Calculated properties

Compound; Symmetry; Case; Functional; Remark; Result
K4MnBr6; R-3c; at 300 K; r²SCAN+U+rVV10; -; "median free path (heat carriers) 9.0 nm; median speed (heat carriers) 1.6 km/s; median lifetime (heat carriers) 4.4 ps"
SrGaO(BO3); Pccn; -; r2SCAN; -; "rms displacement at 298 K (Sr, a) 0.087 Å; rms displacement at 298 K (Sr, b) 0.096 Å; rms displacement at 298 K (Sr, c) 0.096 Å; rms displacement at 298 K (Ga, a) 0.088 Å; rms displacement at 298 K (Ga, b) 0.095 Å; rms displacement at 298 K (Ga, c) 0.071 Å"
CrV2Se4S2; P3m1; -; r²SCAN+rVV10; "has imaginary modes; without LO-TO splitting"; top optical phonon 366 cm-1
K2Pt; Fm-3m; hole-type charge carriers; r²SCAN+SOC; "The undoped crystal's own electrons and holes change the coefficient by 10 μV/K or more up to 10¹⁸ per cm³ at 600 K and up to 10²⁰ at 900 K, and the second set's often at heavier doping and lower temperature too. Those values, of which some even have their sign reversed, hang on the gap, and on giving electrons and holes the same relaxation time. HSE06 gives these bands a gap of 1.79 eV; The holes are so heavy that they may hop rather than move in bands, which the calculation assumes"; "Seebeck coefficient at 600 K (doping 1e+18 per cm³) 857 μV/K; Seebeck coefficient at 600 K (doping 1e+19 per cm³) 699 μV/K; Seebeck coefficient at 600 K (doping 1e+20 per cm³) 501 μV/K; Seebeck coefficient at 600 K (doping 1e+21 per cm³) 302 μV/K"
In3AlAs4; P-43m; -; HSE06; -; "electronic permittivity 10.4; refractive index 3.22; birefringence 0.000; reflectance below the gap 0.277; electronic polarisability 38.5 Å³ per formula unit"
FeSn2(BO3)2; C2/m; -; r²SCAN+U+rVV10 and HSE06; -; highest polar longitudinal frequency 1404 cm-1
Sr3GeO5; P4/ncc; -; r2SCAN; -; "vibrational free energy (50 K) 54 meV/atom; vibrational free energy (100 K) 52 meV/atom; vibrational free energy (200 K) 38 meV/atom; vibrational free energy (298 K) 17 meV/atom; vibrational free energy (600 K) -89 meV/atom; vibrational free energy (1000 K) -286 meV/atom"
BaGaGeH; P3m1; -; r2SCAN; -; "energy above hull 0.0 meV/atom; cohesive energy 3.39 eV/atom; density 5.48 g/cm³"
AgAu3S2; R-3m; -; r²SCAN+SOC; -; undoped Seebeck coefficient with scattering by density of states (900 K) -774 μV/K
HfFe6Ge6; P6/mmm; -; r2SCAN; -; "mean phonon frequency 189 cm-1; Debye temperature of the mean phonon frequency 362 K; widest phonon gap 0 cm-1; zero point energy 35.1 meV/atom; isochoric specific heat at 298 K 0.317 J/(g K)"
K2AuBi; Cmcm; -; HSE06+SOC; -; "undoped Seebeck coefficient (a, 900 K) -523 μV/K; undoped Seebeck coefficient (b, 900 K) 154 μV/K; undoped Seebeck coefficient (c, 900 K) -466 μV/K"
Na6Be8O11; P-1; -; r2SCAN; -; static permittivity 9.7